Calculated properties

bare θ-TaN(0001), ending in Ta, Mo atom (in F4Mo; bonded to 4 F, and to Ta of the surface) of reacted MoF6 (split into F4Mo (on Ta) and 2 × F (on Ta)), coverage 1.12 per nm² / PBEsol ΔSCF on r²SCAN+rVV10 geometries (remark: not checked against measurements; the surface is metastable, as it has a lower form; other products may be lower; less sure for a transition metal in a compound) / core-level Mo 3d5/2 binding-energy shift (relative to Mo bonded to 6 F in gaseous MoF6, after adding the adsorbate-free surface's work function): -8.70 eV